Calculated properties

## BaCa$_2$Ti$_2$H$_{14}$ (I4/mmm), neutral missing hydrogen atom (4-fold site), 38-atom supercell, elemental reference states
r2SCAN+rVV10 results
defect formation energy: 0.70 eV

## NpCu2Ge2 (I4/mmm)
r2SCAN results
N(E) within ~0.4 eV of E$_F$: 0.678 states/eV per atom
spin polarisation of the electronic states near the Fermi level: 65.48 %
largest on-site spin moment: 3.698 Bohr magnetons
lab value: ordered moment = 1.2 μB (ThCr2Si2 type, for Np)

## TaRuRhGe (I$\bar{4}$m2), (100) surface, 8.0 Å thick
BEEF-vdW results
N(E) within ~0.2 eV of E$_F$: 0.740 states/eV per atom

## Ca$_2$Zn$_3$Al (P6$_3$/mmc)
r2SCAN-L results
N(E) within ~0.4 eV of E$_F$: 0.398 states/eV per atom

## LiBC$_2$O$_4$F$_2$ (Cmcm), neutral missing carbon atom, 40-atom host supercell
B3PW91 results
theoretical maximum gap around the Fermi energy: 5.047 eV
theoretical electronic gap between occupied and empty levels: 5.047 eV

## ScMnGe (P$\bar{6}$2m)
r2SCAN results
N(E) within ~0.2 eV of E$_F$: 0.573 states/eV per atom
spin polarisation of the electronic states near the Fermi level: -26.82 %
largest on-site spin moment: 3.798 Bohr magnetons

## Mg$_{14}$NbGa (P$\bar{6}$m2)
MS2 results
N(E) within ~0.4 eV of E$_F$: 0.462 states/eV per atom

## Ti$_2$Ta$_2$Ru$_3$Cu (R3m), neutral missing titanium atom (next to 3 Cu and 5 Ru), 32-atom host supercell
r2SCAN+D3(BJ)-ATM results
N(E) within ~0.4 eV of E$_F$: 0.477 states/eV per atom

## Sc4GeC2Bi (P-6m2), neutral Sc vacancy (site 2 of 2), 32-atom cell, from the pure elements
PBEsol results
defect formation energy: 5.55 eV

## V$_3$Fe (Pm$\bar{3}$n), manganese substitutional on iron, substitution level 1/8
PBEsol results
N(E) within ~0.4 eV of E$_F$: 0.862 states/eV per atom

## Sc$_4$Rh$_2$AuCu (R$\bar{3}$m)
rev-vdW-DF2 results
remark: doubtful: it includes the strain energy of another functional's geometry
ΔH$_f$: -0.78 eV per atom

## GdPd$_4$In (F$\bar{4}$3m)
SevenNet-0 (machine-learned potential) results
K$_0$: 128 GPa

## ZrPdAg (I4mm), (110) surface, 4.9 Å film
r2SCAN+SOC results
N(E) within ~0.2 eV of E$_F$: 0.773 states/eV per atom

## In$_3$Al$_2$AsSb$_4$ (C2), neutral missing antimony atom (next to 2 Al and 2 In), 30-atom supercell, elemental reference states
PET-OMAD-S (machine-learned potential) results
defect formation energy: 2.57 eV

## IrRh$_8$ (I4/mmm)
r2SCAN results
lattice constant a: 8.071 Å
length of lattice vector c: 3.804 Å
crystal density: 13.61 g/cm^3
average nearest-neighbor distance ⟨d$_{NN}$⟩: 2.677 Å
minimum nearest-neighbour distance: 2.669 Å

## Sc$_2$ZnO$_4$ (R3m), titanium substitutional on scandium (4-fold site), substitution level 1/8
HSE06 results
remark: doubtful: the run may have ended in a false, metastable or unconverged electronic or spin state
theoretical maximum gap around the Fermi energy: 3.306 eV
theoretical electronic gap between occupied and empty levels: 1.355 eV